Calculated properties

* In8SbAs7 (space group F-43m): HSE06+D3 magnetic moment 0.00 μB per atom
* Cu23O12 (space group P-3m1): DFT-r2SCAN magnetic moment 0.00 μB per atom
* ZnH(OH) (space group Cmc2_1, No. 36): r2SCAN+rVV10 magnetic moment 0.00 μB per atom
* MnSn3O8 (space group Cmmm): r2SCAN+rVV10 magnetic moment 0.00 μB per atom
* In4GaAl3P8 (space group P1, No. 1): r2SCAN+rVV10 magnetic moment 0.00 μB per atom
* VW4C5 (space group P63/mmc): DFT-r2SCAN (remark: the magnetic order is undecided) magnetic moment 0.00 μB per atom
* Zr3Ru2OsB3 (space group Pmma, No. 51): DFT-r2SCAN magnetic moment 0.00 μB per atom
* ScHf2TaCo4Sb4 (space group P-42m): DFT-r2SCAN magnetic moment 0.00 μB per atom